According to r²SCAN+rVV10, LuMoO4 (C2/c) has a largest local moment of 0.45 Bohr magnetons, a saturation magnetization of 0.00 T and a magnetic energy difference ΔE = E_other − EFM (lowest-energy other order) of -2 meV per magnetic atom. At the optB86b-vdW level, Cu5Ge (R32) shows an atomic volume of 12.2 Å3/atom. At the r²SCAN+U level, alpha-Na2Ti3Cl8 shows a D_calc of 2.46 g/cm3 and a formation energy ΔEcp relative to the most competing phases of 4 meV/atom. According to r²SCAN, ZrFe3Ge2 (P63/mmc) has a ΔHf of -0.31 eV atom⁻¹.